Calculated properties

RaBa (space group Cmcm, no. 63) | r2SCAN | total magnetic moment per atom: 0.00 Bohr magnetons per atom
Pb2Te7O16 (space group C2, no. 5) | HSE06 | total magnetic moment per atom: 0.00 Bohr magnetons per atom
CuAlS2 (space group Pmc21, no. 26) | an optimally tuned hybrid (PBE-based, with a spin-orbit correction) | calculated Eg^dir − Eg (optimally tuned hybrid): 0.00 eV
θ-Ni2Si | G0W0 from r2SCAN | G0W0 quasiparticle lifetime of electrons 2 eV above the Fermi level: 8.5 fs | electron λ_inel (2 eV, G₀W₀): 5.7 nm | electron λ_inel (5 eV, G₀W₀): 2.2 nm | hot-hole lifetime at 2 eV (G0W0): 3.7 fs | G0W0 hole inelastic mean free path at 2 eV: 0.5 nm
(SF3)(BF4) (space group I-42m, no. 121) | HSE06+D3 | calculated energy band gap: 7.94 eV
TaVC (space group P3m1, no. 156), spin-orbit: if heavy | Ziman's formula (on r2SCAN's electron-phonon coupling, with PBEsol's spin-orbit correction) | r2SCAN phonon-limited temperature coefficient of resistivity α at room temperature with any correction for spin-orbit coupling: 0.424 % per K
ZnHfN2 (space group P3m1, no. 156) | evGW0 from r2SCAN | minimum direct band gap (evGW0): 3.85 eV
Fe4AlSi3 (space group P4/mmm, no. 123) | r2SCAN | V/N: 10.4 Å^3/atom